Computed values

Calculations on a neutral vacancy on the palladium sublattice (V(Pd)) in As2BaPd2 (space group P2/m) (30-atom cell, from the pure elements) with DFT-PBEsol yield a formation energy of 0.92 eV.
With DFT-r2SCAN, we obtain for a neutral vacancy on the germanium sublattice (V(Ge)) (site 1 of 3) in Ge6SiSn5 (space group P31m) (36-atom cell, from the pure elements) a formation energy of 2.16 eV.
Calculations on a neutral Mg vacancy in MgSiO3 (space group R3c) (40-atom cell, from the pure elements) with DFT-r2SCAN yield a formation energy of 8.92 eV.
With MACE-MPA-0+D3(BJ) (machine-learned potential), we obtain for a neutral vacancy on the barium sublattice (V(Ba)) in AlBa2O6Ta (space group Fm-3m) (40-atom cell, from the pure elements) a formation energy of 8.04 eV.
With SevenNet-0 (machine-learned potential), we obtain for a neutral magnesium antisite on the zinc site (Mg(Zn)) in ordered Mg0.5Zn0.5O (space group R-3m) (28-atom cell, from the pure elements) a formation energy of -2.84 eV.
Calculations on a neutral nitrogen interstitial (N(i)) in AlGaInN3 (space group P3m1) (24-atom cell, from the pure elements) with DFT-PBEsol yield a formation energy of 2.95 eV.
With DFT-PBEsol, we obtain for a neutral vacancy on the aluminum sublattice (V(Al)) (11-fold site) in Al3Pt2 (space group P-3m1) (30-atom cell, Pt-rich) a formation energy of 1.22 eV.
Calculations on a neutral vacancy on the carbon sublattice (V(C)) in CNZr3 (space group R32) (30-atom cell, from the pure elements) with DFT-PBE (remark: doubtful: it includes the strain energy of another functional's geometry) yield a formation energy of 1.54 eV.
Calculations on a neutral lithium interstitial defect (Li(i)) in ordered AlAs0.5Sb0.5 (space group R3m) (28-atom cell, from the pure elements) with PBE+D3(BJ) (remark: doubtful: it includes the strain energy of another functional's geometry) yield a formation energy of 0.09 eV.
Calculations on a neutral vacancy on the sodium sublattice (V(Na)) (14-fold site) in BNaPt3 (space group P6/mmm) (30-atom cell, from the pure elements) with DFT (LDA) (remark: doubtful: it includes the strain energy of another functional's geometry) yield a formation energy of 2.14 eV.
With MS2, we obtain for a neutral germanium interstitial (Ge(i)) in ordered Si0.5Ge0.5 (space group R3m) (32-atom cell, Ge-rich) (remark: doubtful: it includes the strain energy of another functional's geometry) a formation energy of 3.98 eV.
Calculations on a neutral Mo vacancy (site 1 of 5) in WMo7N8 (space group Pmm2) (32-atom cell, from the pure elements) with DFT-r2SCAN yield a formation energy of 1.08 eV.
With rev-vdW-DF2, we obtain for a neutral vacancy on the hafnium sublattice (V(Hf)) (site 2 of 3) in Hf3S5Se (space group P3m1) (36-atom cell, from the pure elements) (remark: doubtful) a formation energy of 8.99 eV.
With PBE+D4, we obtain for a neutral gallium antisite on the aluminum site (Ga(Al)) (site 2 of 3) in Al5As6Ga (space group C2/m) (36-atom cell, from the pure elements) (remark: doubtful: it includes the strain energy of another functional's geometry) a formation energy of 0.52 eV.
With PET-OMat-S (machine-learned potential), we obtain for a neutral vacancy on the copper sublattice (V(Cu)) in Al4CuIr (space group I422) (24-atom cell, from the pure elements) a formation energy of 0.86 eV.
Calculations on a neutral carbon antisite on the sulfur site (C(S)) in CMn2Na2S (space group P4mm) (24-atom cell, from the pure elements) with SevenNet-l3i5 (machine-learned potential) (remark: doubtful: it relaxed to a cell whose proportions differ from the given one's by over 8%) yield a formation energy of 1.95 eV.
With DFT-PBEsol, we obtain for a neutral vacancy on the tellurium sublattice (V(Te)) (site 1 of 5) in Al7Te10 (space group R32) (34-atom cell, Te-rich) a formation energy of 2.33 eV.
Calculations on a neutral In vacancy (site 1 of 3) in In3GaO6 (space group R3) (40-atom cell, from the pure elements) with DFT-PBE yield a formation energy of 8.16 eV.
Calculations on a neutral Hf vacancy in HfZrN2 (space group P-6m2) (under -1.2% of biaxial strain in the (0001) plane, 36-atom cell, from the pure elements) with DFT-r2SCAN (remark: doubtful: it includes the strain energy of another functional's geometry) yield a formation energy of 3.73 eV.
With MACE-MPA-0 (machine-learned potential), we obtain for a neutral vacancy on the vanadium sublattice (v(V)) in NbSe4V (space group P-6m2) (24-atom cell, from the pure elements) (remark: doubtful: it includes the strain energy of another functional's geometry) a formation energy of 3.24 eV.
With DFT-r2SCAN, we obtain for a neutral Th vacancy in ThSiO4 (space group I41/amd) (36-atom cell, from the pure elements) a formation energy of 20.15 eV.
With MACE-MPA-0 (machine-learned potential), we obtain for a neutral Ge vacancy (site 2 of 2) in HfGe2SiO8 (space group P2) (24-atom cell, from the pure elements) a formation energy of 9.82 eV.
With DFT-PBEsol, we obtain for a neutral vacancy on the nitrogen sublattice (V(N)) (next to 6 Ti) in N3Ti2Zr (space group P-3m1) (24-atom cell, from the pure elements) (remark: doubtful: it includes the strain energy of another functional's geometry) a formation energy of 2.97 eV.
Calculations on a neutral vacancy on the silicon sublattice (V(Si)) in B2 RuSi (32-atom cell, Si-rich) with r2SCAN+rVV10 (remark: doubtful: it includes the strain energy of another functional's geometry) yield a formation energy of 1.05 eV.